Calculated properties

the reaction Si3H8* → SiH3SiHSiH3* + H* on Si-terminated TaSi2(10-12) precovered with 7.9 CH3O per nm², 1.53 nm² cell by optB88-vdW//rev-vdW-DF2 (remark: the same calculation in rev-vdW-DF2 missed its lab check on clean surfaces' barriers; the layer has a lower arrangement that the search missed; the surface itself rearranges; counts from the reactant's rearranged layer; the top may be too high, as its layer is in a higher form than the reactant's; the search may have missed a lower arrangement of the layer; may include a further rebuilding of the surface; getting through the layer probably has a higher barrier; only an estimate, as no saddle converged; further bonds break past the saddle) → Ea,app (from the gas-phase reactant) 1.28 eV
the reaction MoOCl4* → MoCl4* + O* on Si-terminated tetragonal MoSi2(112) precovered with 16.9 Si per nm², 1.24 nm² cell by RPBE//rev-vdW-DF2 (remark: the layer has a lower arrangement that the search missed; the surface itself rearranges; counts from the reactant's rearranged layer; only an estimate, as no saddle converged) → Ea,app (from the gas-phase reactant) -0.90 eV
reaction Cu(Me-amd)* → Cu(CH3NC(CH3)NCH2)* + H* on Al-terminated θ-CuAl2(001) precovered with 2.2 Me-amd per nm², 1.83 nm² cell, Me-amd: N,N'-dimethylacetamidinate by r²SCAN+rVV10//rev-vdW-DF2 (remark: the same calculation in rev-vdW-DF2 missed its lab check on clean surfaces' barriers; the layer has a lower arrangement that the search missed; the surface itself rearranges; the layer rearranges into a higher form than its reference, and a lower one may exist; any barrier to entering the layer is left out) → Ea,app (from the gas-phase reactant) -2.73 eV
dissociation of adsorbed CH3CH(CH3)OH into adsorbed CH3C(CH3)OH and H on CO-precovered Ru(0001) (9.8 CO per nm²), cell cross-section 1.02 nm^2 by r²SCAN+rVV10//rev-vdW-DF2 (remark: the same calculation in rev-vdW-DF2 missed its lab check on clean surfaces' barriers; the barrier may be too high, as the path starts above the reactants' lowest state; the barrier may be too low, as DFT didn't follow the whole path; any barrier to entering the layer is left out) → Ea,app (from the gas-phase reactant) -0.12 eV
step SiH2I2* → SiH2I* + I* on F-precovered CsCl-type RuSi(110) (Ru/Si termination, 12.3 F nm⁻²), cell cross-section 0.97 nm^2 by rev-vdW-DF2 (remark: this method missed its lab check on clean surfaces' barriers; the layer has a lower arrangement that the search missed; the surface itself rearranges; counts from the reactant's rearranged layer; the top may be too high, as its layer is in a higher form than the reactant's; may include a further rebuilding of the surface; only an estimate, as no saddle converged; further bonds break past the saddle) → Ea,app (from the gas-phase reactant) 0.88 eV
fragmentation of adsorbed SiHCl3 into adsorbed SiHCl2 and one chlorine adatom on the Si-terminated (111) face of C54 TiSi2 precovered with titanium at an areal density of 17.6 atoms/nm², cell cross-section 1.36 nm^2 by optB88-vdW//rev-vdW-DF2 (remark: the same calculation in rev-vdW-DF2 missed its lab check on clean surfaces' barriers; the program warned about an electronic state; the path may rise further; only an estimate, as no saddle converged; a reactant or product has no intact minimum; further bonds break past the saddle) → Ea,app (from the gas-phase reactant) -0.53 eV
surface reaction MoOCl4_ads → MoCl4_ads + O_ads on Mo(110) with 5.3 × 10¹⁴ cm⁻² of preadsorbed H, cell cross-section 1.12 nm^2 by rev-vdW-DF2 (remark: this method missed its lab check on clean surfaces' barriers; the saddle has no imaginary mode on a rigid slab; any barrier to entering the layer is left out; the top lies below the separated reactants or products) → Ea,app (from the gas-phase reactant) -5.85 eV
reaction AlCpI2* → AlI2* + (Cp)* on Al-terminated Ni2Al3(10-11) by optB88-vdW//rev-vdW-DF2 (remark: the same calculation in rev-vdW-DF2 missed its lab check) → Ea,app (from the gas-phase reactant) -2.29 eV